Computed values

a-SiO₂ (4.1 Si-CH₃/nm²), C atom (bonded to 3 H and O; C-O 1.43 Å; one of 2 alike) of intact adsorbed Hf(OMe)4, θ = 0.69 nm⁻²
functional: HSE06 ΔSCF on r²SCAN+rVV10 geometries
remark: not checked against measurements; one small patch, and a learned potential made the glass
C 1s core-electron binding energy shift (ΔCEBE) from C bonded to 3 H and O in an isolated Hf(OMe)4 molecule: -0.36 eV